When a (110) slab of monoclinic Sb₂Sr (P2₁/m) (6.4 Å film) is calculated with r2SCAN meta-GGA, the mean distance to the nearest neighbour is 2.973 Å, the distance between the film's outermost nuclei is 5.119 Å and the shortest distance between two atoms is 2.781 Å.